DFT results

| Compound | Space group | Method | Input longitudinal modulus for the AMSET calculation [GPa] |
|---|---|---|---|
| Mg$_{2}$Si$_{2}$AsP$_{3}$ | C2, monoclinic | strained cells' stresses (r2SCAN) | 123 |